DFT results

| formula | space group | method | result |
|---|---|---|---|
| monoclinic CaSbF5 | C2/c, #15 | r2SCAN | calcium electric field gradient (V_zz) -5.01 ×10²¹ V/m²; quadrupole asymmetry parameter for calcium 0.83; Ca quadrupolar coupling constant C_Q (absolute value) 4.95 MHz; highest ν_NQR(Ca) 0.981 MHz; antimony electric field gradient (V_zz) -26.0 ×10²¹ V/m²; quadrupole asymmetry parameter for antimony 0.66 |
| rhombohedral MnCu6Au12 | R-3, #148 | r2SCAN | manganese electric field gradient (V_zz) 0.57 ×10²¹ V/m²; quadrupole asymmetry parameter for manganese 0.12; Mn quadrupolar coupling constant C_Q (absolute value) 4.58 MHz; highest ν_NQR(Mn) 1.37 MHz |
| MgNiRh2B | P4/mmm | r2SCAN | magnesium electric field gradient (V_zz) -0.61 ×10²¹ V/m²; quadrupole asymmetry parameter for magnesium 0.00; Mg quadrupolar coupling constant C_Q (absolute value) 2.96 MHz; highest ν_NQR(Mg) 0.887 MHz; nickel electric field gradient (V_zz) 0.18 ×10²¹ V/m²; quadrupole asymmetry parameter for nickel 0.00 |
| Ba3La3YSe8 | R-3m | r2SCAN+rVV10 | barium electric field gradient (V_zz) -5.67 ×10²¹ V/m²; quadrupole asymmetry parameter for barium 0.10; Ba quadrupolar coupling constant C_Q (absolute value) 32.4 MHz; highest ν_NQR(Ba) 16.2 MHz; lanthanum electric field gradient (V_zz) -2.80 ×10²¹ V/m²; quadrupole asymmetry parameter for lanthanum 0.81 |
| orthorhombic KLi2BO3 | Pnma, #62 | r2SCAN | potassium electric field gradient (V_zz) -1.68 ×10²¹ V/m²; quadrupole asymmetry parameter for potassium 0.00; K quadrupolar coupling constant C_Q (absolute value) 2.44 MHz; highest ν_NQR(K) 1.22 MHz; lithium electric field gradient (V_zz) 0.23 ×10²¹ V/m²; quadrupole asymmetry parameter for lithium 0.96 |
| rhombohedral NaClF2 | R-3m, #166 | r2SCAN | sodium electric field gradient (V_zz) 1.04 ×10²¹ V/m²; quadrupole asymmetry parameter for sodium 0.00; Na quadrupolar coupling constant C_Q (absolute value) 2.63 MHz; highest ν_NQR(Na) 1.31 MHz; chlorine electric field gradient (V_zz) 78.1 ×10²¹ V/m²; quadrupole asymmetry parameter for chlorine 0.00 |
| rhombohedral Ba2Cu3 | R-3m, #166 | r2SCAN | barium electric field gradient (V_zz) -4.39 ×10²¹ V/m²; quadrupole asymmetry parameter for barium 0.00; Ba quadrupolar coupling constant C_Q (absolute value) 25.0 MHz; highest ν_NQR(Ba) 12.5 MHz |
| Zn2Fe(PO4)2·4H2O | P21/c | r2SCAN+U | phosphorus electric field gradient (V_zz) 2.22 ×10²¹ V/m²; quadrupole asymmetry parameter for phosphorus 0.39 |
| orthorhombic Ba2CaBi2 | Cmc21, #36 | r2SCAN+rVV10 | calcium electric field gradient (V_zz) 1.08 ×10²¹ V/m²; quadrupole asymmetry parameter for calcium 0.59; Ca quadrupolar coupling constant C_Q (absolute value) 1.07 MHz; highest ν_NQR(Ca) 0.220 MHz |
| tetragonal FeRh5Cu2 | I4/mmm, #139 | r2SCAN | iron electric field gradient (V_zz) -0.35 ×10²¹ V/m²; quadrupole asymmetry parameter for iron 0.30; copper electric field gradient (V_zz) -0.36 ×10²¹ V/m²; quadrupole asymmetry parameter for copper 0.01; Cu quadrupolar coupling constant C_Q (absolute value) 1.93 MHz; highest ν_NQR(Cu) 0.966 MHz |
| monoclinic Na2Mn2(C2O4)3·2H2O | P21/c, #14 | r2SCAN+U+rVV10 | sodium electric field gradient (V_zz) -0.98 ×10²¹ V/m²; quadrupole asymmetry parameter for sodium 0.23; Na quadrupolar coupling constant C_Q (absolute value) 2.47 MHz; highest ν_NQR(Na) 1.25 MHz; manganese electric field gradient (V_zz) 3.24 ×10²¹ V/m²; quadrupole asymmetry parameter for manganese 0.40 |
| tetragonal Cs2IrCl2F4 | I4/mmm, #139 | r2SCAN+rVV10 | cesium electric field gradient (V_zz) 9.04 ×10²¹ V/m²; quadrupole asymmetry parameter for cesium 0.00; Cs quadrupolar coupling constant C_Q (absolute value) 0.749 MHz; highest ν_NQR(Cs) 0.161 MHz; chlorine electric field gradient (V_zz) 21.5 ×10²¹ V/m²; quadrupole asymmetry parameter for chlorine 0.00 |